Calculated properties

According to PET-OMAD-S+D3(BJ) (machine-learned potential), Ga₂In₂SSe₃ (space group Pm, #6) (-2.4% biaxial strain in the (001) plane) has an E_strained − E_unstrained of 9.188 meV atom⁻¹ and a direction-averaged in-plane stress σ_ip (positive for tension) of -2.635 GPa. According to DFT (PBEsol), zinc-blende InSb (space group F-43m) (+0.8% biaxial strain in the (110) plane) has an E_strained − E_unstrained of 0.723 meV atom⁻¹ and a direction-averaged in-plane stress σ_ip (positive for tension) of 0.644 GPa. According to r2SCAN meta-GGA, bcc Nb (+3.6% shear strain between [110] and [001]) (remark: doubtful: the k-mesh, or the interpolation on it, may be too coarse) has an E_strained − E_unstrained of 0.907 meV atom⁻¹ and a shear stress of 0.473 GPa. At the r2SCAN meta-GGA level, m-NbLaO₄ (+1.5% shear strain between [100] and [010]) shows an E_strained − E_unstrained of 0.314 meV atom⁻¹ and a shear stress of 0.481 GPa. At the EAM (force field) level, Co₂ZrMg (space group Fm-3m, #225) (+4.5% biaxial strain in the (110) plane, other dimensions held) shows an E_strained − E_unstrained of 54.85 meV atom⁻¹ and a direction-averaged in-plane stress σ_ip (positive for tension) of 10.81 GPa. According to PET-MAD-S 1.6 (machine-learned potential), Pt₂Fe₂Zr₄SbAs₃ (space group C2, #5) (-4.5% biaxial strain in the (100) plane) has an E_strained − E_unstrained of 58.73 meV atom⁻¹ and a direction-averaged in-plane stress σ_ip (positive for tension) of -11.55 GPa. At the r2SCAN+SOC level, cubic PdSe₂ (+3.6% shear strain between [110] and [001]) shows an E_strained − E_unstrained of 2.395 meV atom⁻¹ and a shear stress of 1.012 GPa. At the PET-OMat-S (machine-learned potential) level, Cr8InGa (space group P4/m) (+4.5% shear strain between [110] and [001]) shows an E_strained − E_unstrained of 7.097 meV atom⁻¹ and a shear stress of 4.030 GPa. According to r2SCAN+D3(BJ), ZrSn3Se8 (space group P-3m1) (+1.12% shear strain between [11-20] and [0001]) has an E_strained − E_unstrained of 0.096 meV atom⁻¹ and a shear stress of 0.102 GPa. According to EAM (force field), Cu₁₀Ag₄PtNi (space group Pm, #6) (+3% uniaxial strain along [001], other dimensions held) has an E_strained − E_unstrained of 7.741 meV atom⁻¹ and a uniaxial normal stress (compression negative) of 5.856 GPa. According to PET-OMAD-S (machine-learned potential), Li7Mg5Ni4Ag2 (space group Cm) (+0.5% biaxial strain in the (001) plane) has an E_strained − E_unstrained of 0.237 meV atom⁻¹ and a direction-averaged in-plane stress σ_ip (positive for tension) of 0.511 GPa. At the MACE-MPA-0 (machine-learned potential) level, Sn₂Cu₂Y (space group P4/nmm, #129) (+2% biaxial strain in the (001) plane, other dimensions held) shows an E_strained − E_unstrained of 7.836 meV atom⁻¹ and a direction-averaged in-plane stress σ_ip (positive for tension) of 2.843 GPa.